Calculated properties

| Formula | Case | Functional | Remark | Result |
|---|---|---|---|---|
| the third transition state in the aqueous cleavage of the Si-N bond of Si(NHSiH3)2F-NHSiH3 (a cluster model of silicon nitride) by HF with H3O⁺ | 3 further explicit waters, etchant at 1 mol/L, its parts already together, associative path; at this point: Si-O forms | ωB97M-V/SMD//B3LYP-D4 | - | Si-N Wiberg bond order (bond to the leaving group) 0.77; intrinsic atomic orbital charge on the central Si 1.87 e; intrinsic atomic orbital charge on the leaving N -1.19 e; Si-O Wiberg bond order (forming bond) 0.08 |
| gaseous AlMe(NMe2)2⁺ | doublet, cation of: bis(dimethylamido)(methyl)aluminium | ωB97X-D3(BJ) | - | Al-C distance (center to ligand) 1.920 Å; shortest Al-N distance (center to ligand) 1.743 Å; longest Al-N distance (center to ligand) 1.945 Å; smallest C-Al-N angle 113 degrees; largest C-Al-N angle 136 degrees; N-Al-N angle 111 degrees |
| planar-constrained hexagonal h-AlN with 4.17% of the cations replaced by Mg and 4.17% by Zr | zero stress, one Al44Mg2Zr2N48 special quasirandom structure (SQS) | PBEsol | not checked against measurements | energy relative to the wurtzite phase 148.9 meV per formula unit |
| amorphous indium gallium zinc oxide with an atomic ratio of In:Ga:Zn = 1:1:2 | 17 O atoms (those within 4 Å of the defect) at an O vacancy holding one H (charge -1; as H on metal; the missing O was bonded to 1 In, 1 Ga and 2 Zn; nearest metals In at 1.7 Å, In at 2.1 Å, Zn at 2.2 Å, Ga at 2.7 Å and Zn at 3.2 Å) | r2SCAN | not checked against measurements; a learned potential made the glass; metals trap two of the electrons, and in HSE06 such forms are almost never as stable as charge +1; includes a lasting rearrangement of the glass; without the cell's charged background, about 0.2 eV higher per unit of positive charge | mean initial-state O 1s binding-energy shift (relative to the same atoms without the defect) -0.04 eV |
| adsorbed SiH3(NiPr2) on a fluorinated wz-ZnO (10-10) surface carrying 11.9 F atoms per nm² | 0.75 intact molecules per nm² | rev-vdW-DF2//r2SCAN+rVV10 | not checked against measurements; the surface is metastable, as it has a lower form; a bond of the surface opens | adsorption energy (negative if bound) -1.18 eV |
| excess Na atom in non-crystalline Y2Si2O7 | q = +1, mean over supercells | PBEsol on r2SCAN geometries | not checked against measurements; a learned potential made the glass; a lower path may be missing | barrier to migrate 10 Å from its lowest site 2.45 eV |
| self-adatom on the (111) surface of face-centered cubic aluminum | bulk-truncated surface, enlarged supercell with 150 sites | PBEsol | the same calculation in r2SCAN missed its lab check | migration barrier 0.03 eV |
| Si(111), with one H on each top Si atom | etch step H(g) → H (on the site's own Si), with the surface's Si-Si (the named bond) parted, which frees SiH2(OH)2 (the first reaction of H• near the Si-Si back bond of (*Si)SiH(OH)2), 1.15 nm² cell | transition-state theory on HSE06-D3(BJ)//r2SCAN+rVV10 | this method missed its lab check on barriers; another bond may react more easily; semilocal DFT tends to lower or remove radicals' barriers | log10 of the rate of crossing the barrier in s⁻¹ (from the gas at 1 Torr, per free site, 25 °C) 1.3; log10 of the rate of crossing the barrier in s⁻¹ (from the gas at 1 Torr, per free site, 250 °C) 2.8; log10 of the rate of crossing the barrier in s⁻¹ (from the gas at 1 Torr, per free site, 600 °C) 3.6 |